DFT results

Formula & Symmetry & System & Theory & Remark & Defect formation enthalpy ΔH_f [eV] \\
\hline
SbSeCl & P21/m, no. 11 & neutral selenium antisite on the chlorine site (Se_Cl), relative to the pure elements, supercell of 24 atoms & rVV10 & - & 1.58 \\
Sb2SnSe5 & P1, no. 1 & neutral selenium vacancy (V_Se) (site 2 of 5), relative to the pure elements, supercell of 32 atoms & HSE06+D3(BJ) & doubtful: it includes the strain energy of another functional's geometry & 1.24 \\
In5Ru4La9 & I4/mmm, no. 139 & neutral indium vacancy (V_In) (8-fold site), relative to the pure elements, supercell of 36 atoms & vdW-DF-C09 & doubtful: it includes the strain energy of another functional's geometry & 1.96 \\
Cd3CaO4 & P4/mmm, no. 123 & neutral cadmium vacancy (V_Cd) (site 2 of 2), relative to the pure elements, supercell of 32 atoms & SevenNet-l3i5 (machine-learned potential) & - & 3.27 \\
Mo3Ti5 & Pmm2, no. 25 & neutral molybdenum antisite on the titanium site (Mo_Ti) (site 4 of 4), Mo-rich case, periodic cell with 32 atoms & PET-OMAD-S (machine-learned potential) & - & -0.31 \\
Rb2TeO4 & I4/mmm, no. 139 & neutral argon interstitial (Ar_i), relative to the pure elements, supercell of 35 atoms & MS-B86bl & doubtful: it includes the strain energy of another functional's geometry & 4.13 \\
LaIr2GeSi & I4mm & neutral Ir vacancy, 25-atom cell, from the pure elements & r²SCAN+SOC & doubtful: it includes the strain energy of another functional's geometry & 1.67 \\
Nb2Ta4HfC7 & C2/m, no. 12 & neutral carbon vacancy (V_C) (next to 2 Hf, 1 Nb and 3 Ta), relative to the pure elements, supercell of 28 atoms & MS0 & doubtful: it includes the strain energy of another functional's geometry & 0.53 \\
Hf3S2SeTe3 & Cm, no. 8 & neutral tellurium antisite on the sulfur site (Te_S) (site 2 of 2), relative to the pure elements, supercell of 27 atoms & HSE06+D3(BJ) & doubtful: it includes the strain energy of another functional's geometry & 1.17 \\
AlIr2TiY & I-4m2, no. 119 & neutral yttrium vacancy (V_Y), relative to the pure elements, supercell of 25 atoms & DFT (PBEsol) & - & 4.29 \\
Zn3Pd2PtMg3 & P-62m, no. 189 & neutral oxygen interstitial (O_i), relative to the pure elements, supercell of 27 atoms & rMS-RPBEl & doubtful: it includes the strain energy of another functional's geometry & -1.56 \\
Ge10Si5C & P1, no. 1 & neutral germanium vacancy (V_Ge) (site 10 of 10), relative to the pure elements, supercell of 32 atoms & DFT (r2SCAN) & - & 2.55 \\
CaNiCuSi2 & I-4m2 & neutral Ni vacancy, 25-atom cell, from the pure elements & hybrid DFT (HSE06) & doubtful: it includes the strain energy of another functional's geometry & 1.78 \\
Ir2ThGe2 & P4/nmm, no. 129 & neutral thorium vacancy (V_Th), relative to the pure elements, supercell of 40 atoms & DFT (PBEsol) & - & 4.88 \\
GaInSTe & Pm, no. 6 & neutral sulfur vacancy (V_S) (next to 1 Ga and 2 In), relative to the pure elements, supercell of 32 atoms & DFT (LDA) & doubtful: it includes the strain energy of another functional's geometry & 2.54 \\
Al2Ga3InAs6 & Pm, no. 6 & neutral arsenic vacancy (V_As) (site 2 of 6), relative to the pure elements, supercell of 48 atoms & LAK & doubtful: it includes the strain energy of another functional's geometry & 4.41 \\
RhRuLaAs2 & I-4m2, no. 119 & neutral lanthanum vacancy (V_La), relative to the pure elements, supercell of 25 atoms & r²SCAN-L & doubtful: it includes the strain energy of another functional's geometry & 3.08 \\
InPO4 & I41/amd, no. 141 & neutral oxygen vacancy (V_O), relative to the pure elements, supercell of 36 atoms & r²SCAN+D3(BJ)-ATM & doubtful: it includes the strain energy of another functional's geometry & 4.82 \\
SnSTe & I41md, no. 109 & neutral tellurium antisite on the tin site (Te_Sn), relative to the pure elements, supercell of 24 atoms & DFT (PBEsol) & doubtful: this method may have relaxed the cell to another structure than the given one & 0.96 \\
Sc4InAlN6 & Pmm2 & neutral N vacancy (site 4 of 6), 48-atom cell, from the pure elements & hybrid DFT (HSE06) & doubtful: it includes the strain energy of another functional's geometry & 2.84 \\
Ga4Au3La2Mg & P-4m2, no. 115 & neutral lanthanum vacancy (V_La), relative to the pure elements, supercell of 30 atoms & hybrid DFT (HSE06) & doubtful: it includes the strain energy of another functional's geometry & 4.39 \\
Zn4Au3MgBa2 & P-4m2, no. 115 & neutral gold vacancy (V_Au) (4-fold site), relative to the pure elements, supercell of 30 atoms & DFT (LDA) & doubtful: it includes the strain energy of another functional's geometry & 2.17 \\
LiSnBr3 & - & neutral Li vacancy in a sheet, 20-atom cell, from the pure elements & r²SCAN+D3(BJ) & doubtful: it includes the strain energy of another functional's geometry & 3.48 \\
Al7P6As & R3m, no. 160 & neutral phosphorus vacancy (V_P) (site 5 of 6), relative to the pure elements, supercell of 56 atoms & DFT (LDA) & doubtful: it includes the strain energy of another functional's geometry & 4.24 \\